DFT results

## 4Ha-NbSe2, 2D form, 1 layer
r2SCAN+D3(BJ) results
density of states within about 0.2 eV of the Fermi energy: 0.917 states/eV per atom

## CoTe2 (P-3m1), sheet, 2 layers
LDA results
density of states within about 0.2 eV of the Fermi energy: 0.612 states/eV per atom